HSE06 run on K2Pd2CoS4 (Fmmm), (110) surface, 10.5 Å film finished: computed band-gap energy = 0.92 eV
HLE17 run on strontium silver oxide SrAgO2 (No. 12) (remark: doubtful) finished: me* = 0.65 m₀
BEEF-vdW run on Tl2Po (No. 143), Sb on the Po site (SbPo) (site 1 of 3), 11.1% Sb-doped (remark: doubtful) finished: total spin magnetic moment of the cell = 0.004 μ_B, maximum local spin moment = 0.000 μ_B
r2SCAN-L run on hafnium nickel silicide HfNi2Si2 (No. 139), Al on the Ni site (AlNi), 1 in every 10 substituted (remark: doubtful: it includes the strain energy of another functional's geometry) finished: substitutional energy = 0.96 eV
LDA run on Ni3Sn-type AlLa3, (0001) surface, 5.4 Å thick film finished: workfunction = 3.32 eV
BEEF-vdW run on CaAlSi (I41md) finished: mean density of states in a window of roughly ±0.2 eV centred on EF = 0.346 states/eV per atom
PET-OMat-S (machine-learned potential) run on rubidium chromium hydride Rb2CrH5 (No. 123), neutral H-site vacancy (VH) (2-fold site), 32-atom host supercell, chemical potentials taken from the elemental phases (remark: not the ground state) finished: E_form = 0.85 eV
PBEsol run on Mn3Si (Pmmn), (100) surface, 10.2 Å film (remark: doubtful) finished: surface energy γ = 2.32 J/m2
HSE12s run on intermetallic Sc3Pd2Zn7 (No. 12) finished: mean density of states in a window of roughly ±0.4 eV centred on EF = 0.547 states/eV per atom
r2SCAN run on Co2CaB2N (No. 139), O on the N site (ON), 1 in every 5 substituted finished: a-axis length = 3.445 Å, unit-cell parameter c = 10.38 Å, average distance from the dopant site to its 2 nearest neighbors = 1.563 Å, relative change in mean atomic volume = -0.271 %
HSE06 run on intermetallic Ba3Pd4Au4 (No. 121), neutral Ba-site vacancy (VBa), 33-atom supercell finished: mean density of states in a window of roughly ±0.4 eV centred on EF = 0.265 states/eV per atom
LDA run on ordered Hg0.2Zn0.8S0.2Te0.5Se0.3 (No. 5) finished: me* = 0.06 m₀
PET-MAD-S 1.6 (machine-learned potential) run on ordered TiRu2Sn0.25Ge0.75 (No. 221) finished: polycrystalline transverse sound velocity = 3.531 km/s, elastic Debye temperature θD = 482.0 K
r2SCAN run on lanthanum platinum selenide La2PtSe (No. 166) finished: E_f = -1.73 eV per atom
PBEsol run on ordered Hf0.5Zr0.5N (No. 12), (010) surface, 4.7 Å thick film finished: computed band-gap energy = 0.00 eV
PBEsol run on ruthenium trioxide (RuO3) (No. 182), (11-20) surface, 7.1 Å thick film finished: surface energy γ = 0.76 J/m2
DSH run on ordered Hf0.5Zr0.5O2 (No. 109), neutral interstitial Cu (Cu_i), 24-atom supercell finished: computed largest energy gap near the Fermi level = 4.220 eV, computed gap between the highest occupied and lowest unoccupied levels = 1.506 eV, total spin magnetic moment of the cell = 1 μ_B, maximum local spin moment = 0.139 μ_B
r2SCAN run on Ba2MgAu6Si (R-3m), (10-10) surface, 7.8 Å film finished: surface energy γ = 0.66 J/m2
HISS run on manganese nickel sulfide Mn5NiS8 (No. 119), Zn on the Mn site (ZnMn) (4-fold site), 1 in every 10 substituted finished: total spin magnetic moment of the cell = 23 μ_B, maximum local spin moment = 4.052 μ_B
LDA run on lanthanum titanium aluminum oxide La3TiAl2O9 (No. 65) finished: mean density of states in a window of roughly ±0.4 eV centred on EF = 0.218 states/eV per atom, DOS spin polarization near EF = 37.91 %, maximum local spin moment = 0.730 μ_B
HISS run on Pt3VS2Se6, Rh on the Pt site (Rh_Pt) (site 3 of 3) in a sheet, 16.7% Rh-doped finished: conduction band minimum below the vacuum level = 5.52 eV
r2SCAN run on Ac2CoSnO6 (C2/m), neutral Ac vacancy, 30-atom cell (remark: not the ground state) finished: total spin magnetic moment of the cell = 12 μ_B, maximum local spin moment = 3.013 μ_B
SCAN run on lead zinc telluride PbZnTe2 (No. 160) finished: me* = 0.17 m₀
PET-MAD-S 1.6 (machine-learned potential) run on intermetallic SrLaY2Co (No. 10), Sc on the La site (ScLa), 1 in every 6 substituted finished: substitutional energy = 0.28 eV
PET-MAD-S 1.6 (machine-learned potential) run on Pd8SbSe2 (No. 12), (100) surface, 7.0 Å thick film finished: surface energy γ = 0.69 J/m2
MACE-MPA-0+D3(BJ) (machine-learned potential) run on Cd2ZnHgSe2Te2 (Cm) finished: incompressibility = 42 GPa
PBEsol run on Fe6Ga4Si5Ge3 (Amm2) finished: V/N = 12.7 A^3/atom
r2SCAN run on CuCoCr4S8 (F-43m), neutral H interstitial, 28-atom cell finished: mean density of states in a window of roughly ±0.4 eV centred on EF = 0.269 states/eV per atom, DOS spin polarization near EF = 82.27 %, total spin magnetic moment of the cell = 27 μ_B, maximum local spin moment = 2.884 μ_B
EAM (force field) run on intermetallic Pd4Ag (No. 71), (001) surface, 13.8 Å thick film finished: surface energy γ = 1.90 J/m2
r2SCAN run on cesium thallium antimonide Cs2TlSb (No. 44), (100) surface, 6.9 Å thick film finished: workfunction = 2.28 eV
r2SCAN+rVV10 run on intermetallic TaCo2Ni (No. 123), neutral Co-on-Ni antisite (CoNi), 32-atom supercell finished: mean density of states in a window of roughly ±0.4 eV centred on EF = 0.361 states/eV per atom, DOS spin polarization near EF = -66.47 %, total spin magnetic moment of the cell = 7.943 μ_B, maximum local spin moment = 0.691 μ_B
BEEF-vdW run on palladium phosphide Pd2P (No. 225), (111) surface, 16.3 Å thick film finished: workfunction = 4.61 eV